DFT results

DFT (PBEsol) predicts that a S substitutional on O (S_{O}) (6-fold site) in Ca6O8Sn (space group Fm-3m, #225) (1 in 16) has a computed widest DOS gap near the Fermi level E_F of 2.896 eV and a computed energy gap between occupied and unoccupied states of 2.896 eV.
RPA@r2SCAN predicts that Mn3CrAl4B4 (space group Cm) (remark: doubtful: it includes the strain energy of another functional's geometry) has a formation energy per atom of -0.33 eV atom⁻¹.
r2SCAN+rVV10 gives a P substitutional on Se (P_{Se}) in S3SeZr2 (space group C2/m, #12) (1 in 6) a substitution energy of 2.52 eV.
HSE06 hybrid DFT predicts that AgAuCs6O2 (space group P-6m2, #187) has a formation energy per atom of -0.65 eV atom⁻¹.
HSE06 hybrid DFT predicts that ClCoF (space group P2_1/m, #11) has a highest spin magnetic moment among all atomic sites of 2.687 Bohr magnetons.
r2SCAN meta-GGA predicts that a Cl substitutional on O (Cl_{O}) in CaIrO6Sr3 (space group R-3c, #167) (1 in 24) has an a of 9.805 Å, a cell length c of 11.55 Å, a d_avg (doped site to nearest atom) of 2.335 Å and a relative variation of the volume per atom of 2.248 %.
HISS gives AlBa4GaO2Sr2 (space group I4/mmm, #139) a bulk modulus of 37 GPa.
DFT (PBEsol) gives an InScZn(10-10) slab (space group P-62m, #189) (13.1 Å film) a density of states within about 0.2 eV of the Fermi energy of 0.742 states/eV per atom.
DFT (PBEsol) gives a neutral As-site vacancy (V_{As}) in As4Ca5P4 (space group C2/m, #12) (26-atom cell, from the pure elements) a formation energy of 1.69 eV.
DSH gives IO2 (space group P2_1/c, #14) a computed widest DOS gap near the Fermi level E_F of 3.172 eV and a computed energy gap between occupied and unoccupied states of 3.172 eV.
DFT-LDA gives a neutral Zr-site vacancy (V_{Zr}) (site 3 of 3) in C4NZr5 (space group Immm, #71) (30-atom cell) a density of states within about 0.4 eV of the Fermi energy of 0.234 states/eV per atom.
r2SCAN+SOC gives CN5V2W4 (space group P3m1, #156) (remark: doubtful: it includes the strain energy of another functional's geometry) a formation energy per atom of -0.54 eV atom⁻¹.
TM predicts that Cl2Lu2Pb (space group R-3m, #166) has a density of states within about 0.2 eV of the Fermi energy of 0.216 states/eV per atom.
r2SCAN+SOC gives Al2BaGa3Zn2 (space group Cm, #8) (remark: doubtful: it includes the strain energy of another functional's geometry) a formation energy per atom of -0.22 eV atom⁻¹.
DFT-LDA gives Si substituting for Sn in MgAg2SnTe4 (space group I-4) (1 in 5) (remark: doubtful: it includes the strain energy of another functional's geometry) a substitution energy of 0.33 eV.
r2SCAN meta-GGA gives a Cl substitutional on S (Cl_{S}) (site 2 of 10) in CuInS5Zn3 (space group P1, #1) (10% Cl) (remark: doubtful: the moment doesn't fit the electron count, so bands are partly filled on this k-mesh) a M_tot per cell of 0.889 Bohr magnetons and a highest spin magnetic moment among all atomic sites of 0.221 Bohr magnetons.